[r2SCAN+rVV10] Sr4Sn2Bi5 (P2/m): incompressibility = 39 GPa
[r2SCAN+U] TaNiO₄ (I4₁md): incompressibility = 190 GPa
[r²SCAN] W₅Ta₆Ti (Immm): incompressibility = 238 GPa
[r²SCAN] ScAuAs₂O₇ (C2): incompressibility = 93 GPa